{"formula": "reaction Ru(Cp)* + O* → Ru(cyclo[CCHCHCHCH])* + OH* on Ru(10-11)", "xc": "rev-vdW-DF2", "remark": "this method puts whole depositions too far uphill", "reaction energy with each species adsorbed separately [eV]": 0.44}
{"formula": "iodine loss from adsorbed SiClI₂ (SiClI₂* → SiClI* + I*) on the Mo/Si-terminated (110) slab of tetragonal MoSi₂", "xc": "rev-vdW-DF2", "remark": "not checked against measurements", "reaction energy with each species adsorbed separately [eV]": 0.20}
{"formula": "CH₃N(CH)CH₂* dissociation to CH₃N(C)CH₂* + H* at the (110) surface of molybdenum", "xc": "RPBE//rev-vdW-DF2", "remark": "not checked against measurements", "reaction energy with each species adsorbed separately [eV]": -0.37}
{"formula": "dimerized Si(100)-(2×1) surface saturated with one Cl atom per dimer atom", "case": "reaction HfCl4 → HfCl4 (which only trades Cl with the surface, and is left with no bond to it), 1.18 nm² supercell", "xc": "ωB97M-V//r²SCAN+rVV10", "remark": "not checked against measurements; a product has no bond to the surface, and might desorb", "energy of the adsorbed products relative to the separated reactants [eV]": -0.37}
{"formula": "the reaction Ir(CH3C(O)CC(CH3)O)(acac)2* → Ir(acac)2* + CH3C(O)CC(CH3)O* on Ir(211)", "case": "acac: acetylacetonate", "xc": "optB88-vdW//rev-vdW-DF2", "remark": "this method puts whole depositions too far uphill", "reaction energy with each species adsorbed separately [eV]": -1.93}
{"formula": "Al(C₂H₅)₂(acac)* → Al(C₂H₅)₂* + acac* on IrAl(110) (Al/Ir termination)", "case": "acac: acetylacetonate", "xc": "rev-vdW-DF2", "remark": "this method puts whole depositions too far uphill; a bond is so stretched that an adsorbate may be little more than its pieces", "reaction energy with each species adsorbed separately [eV]": 0.47}
{"formula": "amorphous Si₃N₄ with F and NH surface densities of 4.3 and 4.3 nm⁻², respectively", "case": "etch step (*N)3SiF + F2(g) → (*N)2SiF2 + *NF (F2 breaking the Si-N back bond), Si site with initial bond lengths Si-F 1.58 Å and Si-N 1.73, 1.77, 1.80 Å, breaking the 1.80 Å bond, 1.16 nm² cell", "xc": "rev-vdW-DF2//r²SCAN+rVV10", "remark": "not checked against measurements; its edge-sharing tetrahedra may be unusually reactive; one patch of a glass that a learned potential made; one site of one small amorphous model; the surface is metastable, as it has a lower form", "E(product) − E(separated reactants) [eV]": -3.84}
{"formula": "surface reaction CH₃C(CH₂)NCCH₂_ads → CH₃C(CH₂)N_ads + CH₂C_ads on NiSi₂(111), Si termination", "xc": "RPBE//rev-vdW-DF2", "remark": "not checked against measurements", "reaction energy with each species adsorbed separately [eV]": 0.30}
{"formula": "the reaction Mo(NH2)(OH)* → Mo(H2O)(NH)* on Mo/N-terminated β-Mo2N(001)", "xc": "RPBE//rev-vdW-DF2", "remark": "this method puts whole depositions too far uphill; the program warned about an electronic state", "reaction energy with each species adsorbed separately [eV]": 1.50}
{"formula": "surface reaction SiI₃OCH₃_ads → CH₃O_ads + SiI₃_ads on TaSi₂(101̄2), Si termination", "xc": "rev-vdW-DF2", "remark": "not checked against measurements", "reaction energy with each species adsorbed separately [eV]": -1.29}
{"formula": "bare W(110)", "case": "reaction Hf(NO3)4 → HfN4O12* (with its ring open) at a full inhibitor layer of acetic acid (bound by AcOH → C2H3O2* + ½ H2; 7.4 per nm²), less one molecule per cell,, 1.48 nm² cell", "xc": "rev-vdW-DF2//r²SCAN+rVV10", "remark": "not checked against measurements; the inhibitors move aside, over an unknown barrier", "energy of the adsorbed products relative to the separated reactants [eV]": -2.18}
{"formula": "the reaction Si2H6* → 2 SiH3* on Si-terminated C54-TiSi2(111) precovered with 10.3 Cl per nm²", "case": "1.36 nm² cell", "xc": "r²SCAN+rVV10//rev-vdW-DF2", "remark": "not checked against measurements; the surface itself rearranges; the layer rearranges into a lower form than its reference; an adsorbed state may be short-lived; it may split as it lands; the layer has a lower arrangement that the search missed; may include a further rebuilding of the surface", "reaction energy with each species adsorbed separately [eV]": 0.72}
{"formula": "splitting of the BN adsorbate into boron and nitrogen adatoms on the silicon-terminated (011) face of PtSi (unit-cell edges b < a < c)", "xc": "RPBE//rev-vdW-DF2", "remark": "not checked against measurements; the surface itself rearranges", "reaction energy with each species adsorbed separately [eV]": 2.18}
{"formula": "amorphous HfAl2O5", "case": "reaction Hf-O + H2O → Hf-OH + H-O of one molecule with one Hf-O bond, at one 2.07 Å bond picked for a low transition state, with the attacked Hf bonded to 7 O, and the leaving O to 2 Al and 1 Hf at angles of 103° and 104° to the bond", "xc": "rev-vdW-DF2 on r²SCAN+rVV10 geometries", "remark": "the same calculation in r2SCAN+rVV10 missed its lab check on reaction energies; a learned potential made the glass; other bonds change too; the search is unsure in glasses with a metal; the attacked bond doesn't fully break; includes a lasting rearrangement of the glass", "reaction energy ΔE referenced to the isolated molecule and the bare glass, negative if favorable [eV]": -0.41}
{"formula": "bare rutile TiO2(110)", "case": "etch step HF(g) → F (on 1 Ti) + H (on 1 O) (HF splitting its H-F bond, starting over Ti and O), 1.15 nm² cell", "xc": "r²SCAN+rVV10", "remark": "not checked against measurements; sensitive to the slab's thickness", "E(product) − E(separated reactants) [eV]": -1.71}
{"formula": "breakdown of CHOH already adsorbed on Al/Rh-terminated RhAl(110) into CH* and OH*", "xc": "rev-vdW-DF2", "remark": "not checked against measurements", "reaction energy with each species adsorbed separately [eV]": -0.53}